LDA predicts that neutral H_{i} in triclinic MnCl2Br2 (P-1) (30 atoms per supercell, pure elements as reference) (remark: doubtful: it includes the strain energy of another functional's geometry) has a formation enthalpy of -0.68 eV.
HSE06 gives Sc2SbSe (P-6m2) a density of states N(E) averaged over approximately EF ± 0.2 eV of 0.364 states/eV per atom and an average electron speed at the Fermi level of 5.327 10⁵ m/s.
PBEsol gives the (101) surface of TaNb4Si3 (I4/mcm) (9.0 Å film) a calculated bandgap energy of 0.00 eV.
r2SCAN gives Sb_{Bi} in monoclinic La4Bi2AsN2 (C2/m) (substitution level 1/6) a substitutional energy of -0.21 eV.
LDA predicts that neutral Vac_{Ga} in hexagonal V3GaC2 (P63/mmc) (48 atoms per supercell, pure elements as reference) (remark: doubtful: it includes the strain energy of another functional's geometry) has a formation enthalpy of 2.72 eV.
PBEsol+DMFT predicts that Pt_{Ir} (site 2 of 2) in tetragonal WFeIr6 (P4/mmm) (substitution level 1/24) has a largest persistent d-electron local moment in the paramagnet of 2.498 μB and a largest instantaneous d-electron local moment of 2.762 μB.
optB88-vdW gives a (11-20)-oriented rhombohedral Zr2TaMoC4 surface (R3m) (6.4 Å thin film) (remark: doubtful: it includes the strain energy of another functional's geometry) a specific surface energy of 3.15 J/m^2.
PBEsol gives orthorhombic SrGa2Al (Pnma) a density of states N(E) averaged over approximately EF ± 0.4 eV of 0.312 states/eV per atom.
r2SCAN+rVV10 predicts that Sb_{Ge} (next to 6 Se) in trigonal SnGeSSe3 (P3m1) (substitution level 1/6) (remark: doubtful) has a total magnetic moment per cell of 0.261 μB and a maximum site-projected spin moment of 0.026 μB.
PBEsol predicts that a (100)-oriented tetragonal Hf2TaSi2 surface (P4/mbm) (16.9 Å thin film) has an electron work function of 4.05 eV.
GAM predicts that monoclinic Sr2FeAs2O6 (C2/m) has a maximum site-projected spin moment of 3.608 μB.
r2SCAN+D4 predicts that the (11-20) surface of Ga4BP4Sb (R3m) (3.8 Å film) has a specific surface energy of 0.52 J/m^2.